RhTa13O34 (No. 2); r2SCAN+rVV10; energy of formation: -3.01 eV per atom
Sr3PbSe2S2 (No. 123); r2SCAN+rVV10; energy of formation: -1.99 eV per atom
SnGeS2 (No. 63); r2SCAN+rVV10; energy of formation: -0.27 eV per atom
Mn2Fe3Co3 (No. 47); r2SCAN meta-GGA; energy of formation: -0.10 eV per atom
HfTaCo4 (F-43m); r2SCAN meta-GGA; energy of formation: -0.15 eV per atom
La3Ga3Cr2O12 (No. 230); r2SCAN+U; energy of formation: -2.90 eV per atom
B19 MgCd; r2SCAN meta-GGA; energy of formation: -0.11 eV per atom [experiment: formation enthalpy = -16 kJ/mol for MgCd (B19)]
Sr2Ga2O5 (No. 46); HSE06 hybrid DFT; energy of formation: -2.40 eV per atom